DFT results

Calculations on a Co atom (bonded to 5 C and Co; one of 2 alike) of intact adsorbed dicobalt hexacarbonyl tert-butylacetylene on InGaZnO4 (amorphous, bare surface) (areal coverage of 0.86 per square nanometer) with PBEsol ΔSCF on r2SCAN+rVV10 geometries (remark: its lab check passed, but had no case like this; one small patch, and a learned potential made the glass; its calibration, in a metal, may not carry over; less sure for a transition metal in a compound) yield a Co 2p3/2 binding energy (referenced to the vacuum level of the adsorbate-free surface, calibrated to one measured line) of 786.63 eV. Calculations on an iridium interstitial defect in alpha-quartz silica (net spin moment: 1 μB for charge 0, 0 μB for charge -1) with r2SCAN yield a mass-weighted atomic displacement between the relaxed 0 and -1 charge states of 6.20 amu^½ Å and a largest atom displacement on changing charge state, 0/-1 of 0.40 Å.